{"compound": "W-Fe compound W2Fe", "space_group": "I4/mcm", "method": "DFT-r2SCAN", "W 5d partial density of states at the Fermi level per eV per W atom": 0.49, "Fe 3d partial density of states at the Fermi level per eV per Fe atom": 0.72}
{"compound": "GdAu", "space_group": "Cmcm", "method": "DFT-r2SCAN", "mean atoms-in-molecules (AIM) basin volume for Gd [Å3]": 18.6, "mean atoms-in-molecules (AIM) basin volume for Au [Å3]": 30.4}
{"compound": "Nb-V-Ru compound NbV3Ru4", "space_group": "P4/mmm", "method": "r2SCAN with spin–orbit coupling", "magnetic anisotropy energy density [MJ/m³]": 0.0081, "magnetocrystalline energy [meV per magnetic atom]": 0.0057}
{"compound": "yttrium actinium neptunium oxide YAcNpO6", "space_group": "P-31c", "method": "DFT-r2SCAN", "ab-plane effective electron mass [mₑ]": 28}